Calculated properties

Ti2CoAu (space group P4/mmm) by DFT (PBEsol) (remark: doubtful: it relaxed to a cell whose proportions differ from the given one's by over 8%) → density of states N(E) averaged over approximately EF ± 0.2 eV 1.250 states/eV per atom, average Fermi velocity 2.561 10⁵ m/s, spin polarization near the Fermi level 14.57 %, highest spin moment of any atom 0.448 μB
Ti3Mn2Pd (space group P4/mmm), on the lattice of Hf3Mn2Pd by DFT (PBEsol) (remark: doubtful: the average over energy may be far from the value at the Fermi level itself, and can even change the other way) → density of states N(E) averaged over approximately EF ± 0.2 eV 0.583 states/eV per atom
trigonal V2CrRuN4 (space group P3m1, trigonal) by DFT-LDA → density of states N(E) averaged over approximately EF ± 0.2 eV 0.622 states/eV per atom
tetragonal HfFe4Zn2Ge (space group P4/mmm, tetragonal) by DFT (PBEsol) (remark: doubtful: it relaxed to a cell whose proportions differ from the given one's by over 8%) → density of states N(E) averaged over approximately EF ± 0.2 eV 1.018 states/eV per atom, spin polarization near the Fermi level -68.17 %, Hill shear modulus 81.84 GPa, E_Hill 213.7 GPa, second-order elastic constant C11 311.1 GPa, second-order elastic constant C12 77.06 GPa
tetragonal LaIr2Ga2 (space group P4/nmm, tetragonal) by vdW-DF2 → density of states N(E) averaged over approximately EF ± 0.2 eV 0.472 states/eV per atom
tetragonal Ti2InAl (space group P4/mmm, tetragonal), (100) in-plane biaxial strain of -1.6% by r2SCAN+SOC → density of states N(E) averaged over approximately EF ± 0.2 eV 0.754 states/eV per atom, average Fermi velocity 3.307 10⁵ m/s, total energy per atom referenced to zero strain 6.889 meV/atom, mean biaxial stress (tension positive) -3.902 GPa
cubic CoNiAs (space group F-43m, cubic) by DFT (PBEsol) → density of states N(E) averaged over approximately EF ± 0.2 eV 0.784 states/eV per atom, average Fermi velocity 3.155 10⁵ m/s, Hill shear modulus 41.31 GPa, E_Hill 115.5 GPa, second-order elastic constant C11 210.5 GPa, second-order elastic constant C12 178.5 GPa
rhombohedral HfSn2Se6 (space group R-3, rhombohedral), under biaxial strain of +2% in the (0001) plane, other dimensions fixed by DFT-LDA → density of states N(E) averaged over approximately EF ± 0.2 eV 0.179 states/eV per atom
La4PSe3 (space group I4/mmm), +2.25% biaxial strain in the (001) plane by r2SCAN meta-GGA → density of states N(E) averaged over approximately EF ± 0.2 eV 0.516 states/eV per atom, total energy per atom referenced to zero strain 16.19 meV/atom, mean biaxial stress (tension positive) 3.787 GPa
tetragonal ZnTiPt6 (space group P4/mmm, tetragonal) by DFT (PBEsol) → density of states N(E) averaged over approximately EF ± 0.2 eV 0.651 states/eV per atom
LaScOTe2 (space group P4/nmm) by revTPSS → density of states N(E) averaged over approximately EF ± 0.2 eV 0.261 states/eV per atom
La2Pt3Hg3 (space group Amm2), -2.4% biaxial strain in the (001) plane by DFT-LDA → density of states N(E) averaged over approximately EF ± 0.2 eV 0.497 states/eV per atom
tetragonal SrIr2P2 (space group I4/mmm, tetragonal), uniaxial [110] strain of +3% by DFT (PBEsol) → density of states N(E) averaged over approximately EF ± 0.2 eV 0.408 states/eV per atom, total energy per atom referenced to zero strain 13.05 meV/atom, uniaxial stress (tension positive) 7.274 GPa
trigonal In2B2N3As (space group P3m1, trigonal) by OFR2 → density of states N(E) averaged over approximately EF ± 0.2 eV 0.199 states/eV per atom
cubic LaRuZn4 (space group F-43m, cubic) by rVV10 → density of states N(E) averaged over approximately EF ± 0.2 eV 0.657 states/eV per atom, Hill shear modulus 31.59 GPa, E_Hill 85.16 GPa, second-order elastic constant C11 138.3 GPa, second-order elastic constant C12 70.83 GPa, second-order elastic constant C44 30.23 GPa
cubic Sc3TiO (space group Pm-3m, cubic) by HSE06 hybrid DFT (remark: not the ground state) → density of states N(E) averaged over approximately EF ± 0.2 eV 0.644 states/eV per atom, spin polarization near the Fermi level -38.32 %
tetragonal LuNiSi (space group I41md, tetragonal), using the CeNiSi cell parameters by OFR2 → density of states N(E) averaged over approximately EF ± 0.2 eV 0.645 states/eV per atom
rhombohedral CsIrF6 (space group R-3m, rhombohedral), under uniaxial strain of +1.5% in the [0001] direction, other dimensions fixed by DFT (PBEsol) (remark: doubtful: the average over energy may be far from the value at the Fermi level itself, and can even change the other way) → density of states N(E) averaged over approximately EF ± 0.2 eV 0.971 states/eV per atom
rhombohedral Ta2Nb2SiC2 (space group R3m, rhombohedral), (0001) in-plane biaxial strain of -1.2% by DFT (PBEsol) → density of states N(E) averaged over approximately EF ± 0.2 eV 0.640 states/eV per atom, mean biaxial stress (tension positive) -4.216 GPa
tetragonal Ru2Al3 (space group I4/mmm, tetragonal), uniaxial [100] strain of +1.5% by HSEsol → density of states N(E) averaged over approximately EF ± 0.2 eV 0.187 states/eV per atom
orthorhombic Sr4Al5Sn (space group Amm2, orthorhombic) by WC → density of states N(E) averaged over approximately EF ± 0.2 eV 0.528 states/eV per atom
trigonal NiAuAgSn2 (space group P3m1, trigonal), using the PdAuAgSn2 cell parameters by optB88-vdW → density of states N(E) averaged over approximately EF ± 0.2 eV 0.381 states/eV per atom
hexagonal U3RuRh2Sn3 (space group P-6, hexagonal), (0001) in-plane biaxial strain of +1% by DFT (PBEsol) → density of states N(E) averaged over approximately EF ± 0.2 eV 1.891 states/eV per atom, spin polarization near the Fermi level 87.38 %, highest spin moment of any atom 1.844 μB, total energy per atom referenced to zero strain 2.046 meV/atom, mean biaxial stress (tension positive) 1.523 GPa
trigonal Co3CuAl2 (space group P3m1, trigonal), under 3 GPa by r2SCAN meta-GGA → density of states N(E) averaged over approximately EF ± 0.2 eV 0.478 states/eV per atom, spin polarization near the Fermi level -28.87 %, highest spin moment of any atom 1.719 μB
tetragonal SrAu2P2 (space group I4/mmm, tetragonal) by WC → density of states N(E) averaged over approximately EF ± 0.2 eV 0.262 states/eV per atom
NiO (space group Fm-3m), +1.6% biaxial strain in the (001) plane by DFT-LDA (remark: not the ground state) → density of states N(E) averaged over approximately EF ± 0.2 eV 0.914 states/eV per atom, average Fermi velocity 4.185 10⁵ m/s, highest spin moment of any atom 0.000 μB [experiment: unstrained NiO (Fm-3m): ordered moment = 1.81 μB (single crystal, for Ni, spin moment gS, neutron diffraction)]
tetragonal MnPd (space group P4/mmm, tetragonal) by r2SCAN meta-GGA (remark: not the ground state) → density of states N(E) averaged over approximately EF ± 0.2 eV 0.378 states/eV per atom, average Fermi velocity 7.107 10⁵ m/s, spin polarization near the Fermi level -23.00 %, highest spin moment of any atom 4.144 μB [experiment: MnPd (CuAuI type, P4/mmm): ordered moment = 4.4 μB (for Mn, 298 K, neutron diffraction)]
monoclinic ScMgAg2Au3 (space group C2, monoclinic) by N12 → density of states N(E) averaged over approximately EF ± 0.2 eV 0.459 states/eV per atom
trigonal Pt2Ni3Sn4 (space group P3m1, trigonal) by r2SCAN meta-GGA → density of states N(E) averaged over approximately EF ± 0.2 eV 0.436 states/eV per atom, Hill shear modulus 56.83 GPa, E_Hill 150.2 GPa, second-order elastic constant C11 211.1 GPa, second-order elastic constant C12 121.8 GPa, second-order elastic constant C13 83.63 GPa
InMoN2 (space group Pmm2) by MS-PBEl → density of states N(E) averaged over approximately EF ± 0.2 eV 0.462 states/eV per atom, average Fermi velocity 4.055 10⁵ m/s
monoclinic Mn2Au4Pd3 (space group C2/m, monoclinic), using the Mn2Au4Cu3 cell parameters by r2SCAN meta-GGA → density of states N(E) averaged over approximately EF ± 0.2 eV 0.357 states/eV per atom, spin polarization near the Fermi level -24.87 %, highest spin moment of any atom 4.236 μB
FeB-type ZrGe by OFR2 → density of states N(E) averaged over approximately EF ± 0.2 eV 0.241 states/eV per atom